Computed values

Compound	Space group	Case	Functional	Remark	γ_surf [J m-2]	experimental value
(112)-oriented Ta3Mo surface	Immm	-	r²SCAN	-	2.72	-
Fe7Pt	Im-3m	(211) surface	r²SCAN	-	2.50	-
(010)-oriented Ba2SrUO6 surface	P2_1/c	-	r²SCAN	perhaps lowered by a distortion	0.94	-
(211)-oriented AgCu2AsTe4 surface	I-42m	-	r2SCAN+rVV10	-	0.43	-
(10-1)-oriented BaSn2S3 surface	P2_1/m	-	r2SCAN+rVV10	-	0.41	-
In2HfO5	Pnma	(101) surface	r²SCAN	-	0.99	-
(30-31)-oriented CaAu2Zn3 surface	P6/mmm	-	r²SCAN	-	1.01	-
(01-12)-oriented ScNbNi2Sn2 surface	R3m	non-spin-polarized	r²SCAN	-	1.81	-
(301)-oriented rutile titanium dioxide surface	P4_2/mnm	-	r²SCAN	-	1.09	TiO2 (rutile, P42/mnm): mean surface energy 2.2 J/m² (surface enthalpy)
(211)-oriented B2 CaTl surface	-	-	r2SCAN+rVV10	-	0.85	-
(311)-oriented CuCo4Se8 surface	F-43m	non-spin-polarized	r²SCAN	-	0.60	-
(100)-oriented full-Heusler Fe2TiSn surface	-	-	r²SCAN	-	1.66	-